We ran B2GP-PLYP-D3(BJ)//ωB97X-D3(BJ) on the gas-phase dissociative electron attachment e⁻ + InCl(NEtMe) → InCl + NEtMe⁻ (remark: not checked against measurements) and found that its thermochemical onset at 0 K is -0.03 eV. When the gas-phase dissociative ionization e⁻ + Mo(O)Et → MoO + C2H5⁺ + 2 e⁻ is calculated with B2GP-PLYP-D3(BJ)//ωB97X-D3(BJ) (remark: not checked against measurements), the thermochemical onset at 0 K is 10.83 eV. We ran ωB97M-V//ωB97X-D3(BJ) on the gas-phase ion-pair formation e⁻ + W(O)H → WH⁺ + O⁻ + e⁻ (remark: not checked against measurements) and found that its thermochemical onset at 0 K is 13.55 eV. We ran r²SCAN-D4//ωB97X-D3(BJ) on the gas-phase dissociative electron attachment e⁻ + 4-CF3C6H4NH2 → C7H4F3 (SMILES FC(F)(F)c1cc[c]cc1) + NH2⁻ (parent molecule: 4-(trifluoromethyl)aniline) (remark: not checked against measurements) and found that its thermochemical onset at 0 K is 3.75 eV. We ran B2GP-PLYP-D3(BJ)//ωB97X-D3(BJ) on the gas-phase dissociative ionization e⁻ + Sr(C5Me5) → Sr⁺ + C5Me5 + 2 e⁻ (remark: not checked against measurements) and found that its thermochemical onset at 0 K is 8.36 eV. We ran ωB97M-V//ωB97X-D3(BJ) on the gas-phase dissociative ionization e⁻ + BMe3 → BMe2⁺ + CH3 + 2 e⁻ (remark: not checked against measurements) and found that its thermochemical onset at 0 K is 10.35 eV. When dissociative electron capture by gaseous SiH2BrI to give SiH2I + Br⁻ is calculated with PBE0-D3(BJ)//ωB97X-D3(BJ) (remark: not checked against measurements), the thermochemical onset at 0 K is 0.53 eV. We ran ωB97M-V//ωB97X-D3(BJ) on the gas-phase dissociative ionization e⁻ + HfMeF3 → HfF3 + CH3⁺ + 2 e⁻ (remark: not checked against measurements) and found that its thermochemical onset at 0 K is 13.24 eV. We ran PBE0-D3(BJ)//ωB97X-D3(BJ) on the gas-phase electron-impact dissociative ionization SnF3(OH) + e⁻ → F⁺ + SnF2(OH) + 2e⁻ (remark: not checked against measurements) and found that its thermochemical onset at 0 K is 21.88 eV. We ran PBE0-D3(BJ)//ωB97X-D3(BJ) on the gas-phase dissociative ionization e⁻ + La(iPrCp) → La⁺ + iPrCp + 2 e⁻ (remark: not checked against measurements; a ground state's spin is unsure; an atom's spin-orbit lowering may be too small) and found that its thermochemical onset at 0 K is 9.52 eV. We ran PBE0-D3(BJ)//ωB97X-D3(BJ) on the reaction HfOI(g) + e⁻ → HfI⁺(g) + O⁻(g) + e⁻ (remark: not checked against measurements) and found that its thermochemical onset at 0 K is 13.04 eV. We ran B2GP-PLYP-D3(BJ)//ωB97X-D3(BJ) on the reaction WCl2Br3(g) + e⁻ → WClBr3⁺(g) + Cl⁻(g) + e⁻ (remark: not checked against measurements) and found that its thermochemical onset at 0 K is 7.00 eV. When the fragmentation of gaseous La(SH) into La⁻ and SH upon electron attachment is calculated with B2GP-PLYP-D3(BJ)//ωB97X-D3(BJ) (remark: not checked against measurements; an atom's spin-orbit lowering may be too small), the thermochemical onset at 0 K is 3.62 eV. When the gas-phase dissociative ionization e⁻ + GeMe3(NHMe) → GeMe2(NHMe)⁺ + CH3 + 2 e⁻ is calculated with r²SCAN-D4//ωB97X-D3(BJ) (remark: not checked against measurements), the thermochemical onset at 0 K is 8.86 eV. We ran ωB97M-V//ωB97X-D3(BJ) on dissociative electron capture by gaseous AlH2(CF3) to give AlH(CF3) + H⁻ (remark: not checked against measurements) and found that its thermochemical onset at 0 K is 2.87 eV. We ran PBE0-D3(BJ)//ωB97X-D3(BJ) on dissociative electron attachment to gas-phase TiH3Cl yielding TiH2Cl⁻ + H (remark: not checked against measurements) and found that its thermochemical onset at 0 K is 0.60 eV.